Calculated properties

the gas-phase reaction CoCp(chd) → Co(chd) + Cp (chd: 1,3-cyclohexadiene) was studied in ωB97M-V//PBE0-D3(BJ) (remark: not checked against measurements; unsure, as CCSD(T) disagrees; a ground state's spin is unsure), where its bond dissociation enthalpy (BDE) at 298 K equals 412.9 kJ/mol, its Gibbs free energy of reaction at 298 K and 1 bar equals 348 kJ/mol, its Gibbs free energy of reaction at 500 K and 1 bar equals 303 kJ/mol and its Gibbs free energy of reaction at 700 K and 1 bar equals 259 kJ/mol. the gas-phase reaction SbH2 → SbH + H was studied in PBE0-D3(BJ), where its bond dissociation enthalpy (BDE) at 298 K equals 254.0 kJ/mol and its entropy of reaction at 298 K and 1 bar equals 92 J/(mol K). Within CCSD(T)//PBE0-D3(BJ), the gas-phase reaction MoF5(NHtBu) → MoF5 + NHtBu (remark: not checked against measurements) is found to have a bond dissociation enthalpy (BDE) at 298 K of 229.6 kJ/mol. the gas-phase reaction Ti(NMe2)4(SMe2) → Ti(NMe2)4 + Me2S was studied in CCSD(T)//PBE0-D3(BJ) (remark: not checked against measurements; a ligand is only loosely held), where its bond dissociation enthalpy (BDE) at 298 K equals 19.2 kJ/mol.